Calculated properties

Compound, Symmetry, Case, Functional, Remark, Surface energy [J/m²]
SnHgS₂, P1̄, "(100) facet, slab thickness = 3.7 Å", LDA, -, 0.4
Sc₃Ru₂PdIn₃, P6̄2m, "(101̄0) facet, slab thickness = 6.6 Å", r²SCAN+SOC, doubtful: it includes the strain energy of another functional's geometry, 1.5